DFT results

formula  case  functional  remark  average bond length of 2-fold coordinated O at the surface with the higher vacuum level [angstrom]  average Bader charge of 2-fold cation-coordinated oxygen at the higher-vacuum-level surface [e]  average bond length of 3-fold coordinated O at the surface with the higher vacuum level [angstrom]  average Bader charge of 3-fold cation-coordinated oxygen at the higher-vacuum-level surface [e]  average bond length of 4-fold coordinated O at the surface with the higher vacuum level [angstrom]  average Bader charge of 4-fold cation-coordinated oxygen at the higher-vacuum-level surface [e]
antipolar Pbca Hf0.5Zr0.5O2 (211) slab in vacuum (5 cation layers)  indexing basis (a, b, c) = (10.0, 5.2, 5.1) Å, interleaved Hf and Zr planes, ε∥ = -1.5% (biaxial), both faces bare  r2SCAN+rVV10  not checked against measurements  1.99  -1.25  2.14  -1.34  2.17  -1.34